Calculated properties

Compound & System & Theory & Remark & Result \\
\hline
gaseous CO(OH)2 & name: carbonic acid & B2GP-PLYP-D3(BJ)//ωB97X-D3(BJ) & - & vertical ionization energy 11.70 eV; AIE 11.15 eV \\
gaseous AlH & name: aluminium monohydride & B2GP-PLYP-D3(BJ)//ωB97X-D3(BJ) & - & vertical ionization energy 8.12 eV; AIE 8.11 eV \\
gaseous AlCl(OSiH3) & name: chloro(siloxo)aluminium & PBE0-D3(BJ)//ωB97X-D3(BJ) & not checked against measurements & vertical ionization energy 8.66 eV; AIE 7.56 eV; vertical EA 1.53 eV; adiabatic electron affinity 2.04 eV; anion VDE 2.65 eV \\
gaseous FeOBr & name: bromooxoiron & r²SCAN-D4//ωB97X-D3(BJ) & not checked against measurements & vertical ionization energy 10.29 eV; vertical EA 2.46 eV; adiabatic electron affinity 2.51 eV; anion VDE 2.62 eV \\
gaseous Rh(PF3)2 & name: bis(trifluorophosphine)rhodium & ωB97M-V//ωB97X-D3(BJ) & not checked against measurements; spin-contaminated & vertical ionization energy 8.14 eV \\
gaseous C6F5 & name: pentafluorophenyl radical & B2GP-PLYP-D3(BJ)//ωB97X-D3(BJ) & not checked against measurements & vertical ionization energy 10.06 eV; vertical EA 2.86 eV; anion VDE 3.57 eV \\
gaseous PhOMe & name: anisole & r²SCAN-D4//ωB97X-D3(BJ) & this method's mean absolute error is over its lab check's limit & vertical ionization energy 8.15 eV \\
gaseous SiBrI3 & name: bromotriiodosilane & ωB97M-V//ωB97X-D3(BJ) & - & vertical ionization energy 9.54 eV \\
gaseous CBr2I & name: dibromoiodomethyl radical & PBE0-D3(BJ)//ωB97X-D3(BJ) & not checked against measurements & vertical ionization energy 7.88 eV; vertical EA 1.04 eV; adiabatic electron affinity 2.22 eV; anion VDE 3.11 eV \\
gaseous SiCl(OMe) & name: chloro(methoxo)silicon & r²SCAN-D4//ωB97X-D3(BJ) & not checked against measurements & vertical ionization energy 9.48 eV; AIE 8.84 eV; adiabatic electron affinity 0.60 eV; anion VDE 1.05 eV \\
gaseous Mo(PMe3) & name: (trimethylphosphine)molybdenum & r²SCAN-D4//ωB97X-D3(BJ) & not checked against measurements; a ground state's spin is unsure & vertical ionization energy 5.12 eV; AIE 4.99 eV; vertical EA 0.04 eV; adiabatic electron affinity 0.05 eV \\
gaseous SeH(OMe) & name: hydrido(methoxo)selenium & PBE0-D3(BJ)//ωB97X-D3(BJ) & not checked against measurements & vertical ionization energy 9.16 eV; AIE 8.60 eV; adiabatic electron affinity 0.67 eV; anion VDE 2.18 eV \\
gaseous FeCpH(CO)2 & name: dicarbonyl(cyclopentadienyl)hydridoiron & PBE0-D3(BJ)//ωB97X-D3(BJ) & not checked against measurements & vertical ionization energy 7.84 eV; AIE 7.45 eV; anion VDE 0.80 eV \\
gaseous Si(nBu)F2 & name: butyldifluorosilicon & CCSD(T)//ωB97X-D3(BJ) & not checked against measurements & vertical ionization energy 8.51 eV; AIE 6.97 eV; vertical EA 0.96 eV; anion VDE 2.28 eV \\
gaseous SnMe3(NEt2) & name: (diethylamido)trimethyltin & r²SCAN-D4//ωB97X-D3(BJ) & not checked against measurements & vertical ionization energy 7.14 eV; AIE 6.63 eV \\
gaseous SMe & name: methanethiyl radical & CCSD(T)//ωB97X-D3(BJ) & not checked against measurements & vertical ionization energy 9.26 eV; vertical EA 1.76 eV; anion VDE 1.84 eV \\
gaseous GeHMeCl2 & name: dichloro(methyl)germane & ωB97M-V//ωB97X-D3(BJ) & not checked against measurements & vertical ionization energy 11.05 eV; AIE 10.56 eV; adiabatic electron affinity 0.79 eV; anion VDE 2.84 eV \\
gaseous ZnMe(GeH3) & name: (germyl)(methyl)zinc & r²SCAN-D4//ωB97X-D3(BJ) & not checked against measurements & vertical ionization energy 8.89 eV; AIE 8.41 eV; adiabatic electron affinity 0.14 eV; anion VDE 0.88 eV \\
gaseous SbCl2(NHMe) & name: dichloro(methylamido)antimony & PBE0-D3(BJ)//ωB97X-D3(BJ) & not checked against measurements & vertical ionization energy 9.27 eV; adiabatic electron affinity 1.57 eV; anion VDE 2.77 eV \\
gaseous Zn(OH)(Me-amd) & name: (N,N'-dimethylacetamidinato)(hydroxo)zinc & ωB97M-V//ωB97X-D3(BJ) & not checked against measurements & vertical ionization energy 7.84 eV; AIE 7.63 eV \\
gaseous BiBr & name: bismuth monobromide & r²SCAN-D4//ωB97X-D3(BJ) & not checked against measurements & vertical ionization energy 8.10 eV; AIE 8.10 eV; vertical EA 1.43 eV; adiabatic electron affinity 1.64 eV; anion VDE 1.64 eV \\
gaseous Nb(NtBu)Cl3 & name: (tert-butylimido)trichloroniobium & r²SCAN-D4//ωB97X-D3(BJ) & not checked against measurements & vertical ionization energy 9.43 eV; AIE 8.96 eV; vertical EA 0.91 eV; adiabatic electron affinity 1.50 eV; anion VDE 1.91 eV \\
gaseous H2O & name: water & ωB97M-V//ωB97X-D3(BJ) & - & vertical ionization energy 12.65 eV \\
gaseous Mo(C2H4) & name: (ethylene)molybdenum & B2GP-PLYP-D3(BJ)//ωB97X-D3(BJ) & not checked against measurements & vertical ionization energy 6.92 eV; AIE 6.40 eV; vertical EA 0.42 eV \\
gaseous Fe(C4H6) & name: (butadiene)iron & ωB97M-V//ωB97X-D3(BJ) & not checked against measurements; spin-contaminated & vertical ionization energy 6.73 eV; vertical EA 0.50 eV \\
gaseous GaCl3(OMe2) & name: trichloro(dimethyl ether)gallium & ωB97M-V//ωB97X-D3(BJ) & not checked against measurements & vertical ionization energy 11.09 eV; AIE 10.19 eV; electron affinity (adiabatic, anion in loosely held pieces) 1.13 eV; E(neutral) − E(anion) at the optimised anion geometry (weakly bound fragments) 3.44 eV \\
gaseous Si(NCO)4 & name: tetrakis(isocyanato)silane & r²SCAN-D4//ωB97X-D3(BJ) & not checked against measurements & vertical ionization energy 10.30 eV; AIE 10.40 eV; adiabatic electron affinity 0.59 eV; anion VDE 2.51 eV \\
gaseous HfCl2(NMe2)2 & name: dichlorobis(dimethylamido)hafnium & PBE0-D3(BJ)//ωB97X-D3(BJ) & not checked against measurements & vertical ionization energy 8.34 eV; AIE 7.65 eV; adiabatic electron affinity 0.14 eV; anion VDE 1.13 eV \\
gaseous GeH3(SMe) & name: (methanethiolato)germane & CCSD(T)//ωB97X-D3(BJ) & not checked against measurements & vertical ionization energy 9.04 eV; AIE 8.78 eV \\
gaseous C5F10O & name: perfluoro(3-methyl-2-butanone) & B2GP-PLYP-D3(BJ)//ωB97X-D3(BJ) & - & vertical ionization energy 11.94 eV; AIE 11.31 eV; adiabatic electron affinity 1.49 eV \\
gaseous GaH3(py) & name: trihydrido(pyridine)gallium & r²SCAN-D4//ωB97X-D3(BJ) & not checked against measurements & vertical ionization energy 9.13 eV; AIE 8.26 eV; vertical EA 0.30 eV; adiabatic electron affinity 0.73 eV; anion VDE 0.91 eV \\
gaseous SbF4 & name: antimony tetrafluoride & PBE0-D3(BJ)//ωB97X-D3(BJ) & not checked against measurements & vertical ionization energy 11.46 eV; AIE 10.00 eV; vertical EA 3.60 eV; adiabatic electron affinity 4.53 eV; anion VDE 5.21 eV \\